{"formula": "In0.25Al0.75As0.3125P0.6875/Ge heterostructure, (110) orientation, at the in-plane lattice constant of Ge", "xc": "HSE06 + spin-orbit coupling", "hole barrier from the first layer into the second [eV]": -1.291, "theoretical first layer's gap [eV]": 2.070, "theoretical second layer's gap [eV]": 0.716}